Simulation summary

crystal; case; method; remark; change in the cell's outward dipole (after the step, with any gaseous product gone, from the surface before the step) [e Å]
Si(111), with one H on each top Si atom; etch step (*Si)GeH3 + H(g) → *Si• + GeH4(g) (H• breaking the last Ge-Si back bond, from the Ge side), 1.15 nm² cell; r2SCAN+rVV10; -; 0.00
amorphous SiO2 surface with a coverage of 4.1 OH/nm²; "etch step (*O)2SiF2 + HF(g) + iPrOH(g) → (*O)SiF3 + *OH + CH3(CH(CH3)(OH))(g) (HF breaking the Si-O back bond, with iPrOH as the proton's relay; once the site has reacted with 1 HF), Si site with initial bond lengths Si-F 1.57, 1.58 Å and Si-O 1.60, 1.61 Å, breaking the 1.61 Å bond, 1.45 nm² cell"; r2SCAN+rVV10; "one patch of a glass that a learned potential made; one site of one small amorphous model; the surface is metastable, as it has a lower form"; -0.15